compound	space group	case	functional	remark	conduction-band effective mass [m_0]
NaLiTlPO4	I-4	-	HSE06	-	0.68
ZnBeSeTe	P3m1	-	r²SCAN	-	0.19
B2SbAs	Cm	+2% uniaxial strain along [100]	PBEsol	-	0.29
GeH3F	P2_1/c	-	rMS-RPBEl	-	0.63
MgZrSe2	P6_3/mmc	-	WC	doubtful: the gap is so narrow that the bands may be inverted	0.59
LiAcFeH6	P3m1	-	HSE06	-	0.99
LiCa2AgCl6	R3	-	PBEsol	-	0.48
Rb2TeCl4Br2	I4/mmm	+0.8% uniaxial strain along [110]	PBEsol	-	0.47
InGaMgO4	R3m	+0.8% biaxial strain in the (0001) plane	LDA	-	0.25
Al8P5As3	Amm2	at the lattice parameters of Al8P5Sb3	PBEsol	doubtful	0.33
C10H2F4O2Te	P-1	-	r2SCAN+rVV10	-	1.12
Cs6RbKAg4P4	Cm	-	PBEsol	doubtful	0.42
SnC2N4	Pn-3m	-	PBEsol	-	1.26
CO2	P4_2/mnm	2 GPa	r2SCAN+D3(BJ)	-	0.76
Ba2AlSnAs	P2_1/m	-	r²SCAN	doubtful: the gap is so narrow that the bands may be inverted	0.40
LiNb13O33	C2/m	-	r2SCAN+D3(BJ)	-	0.88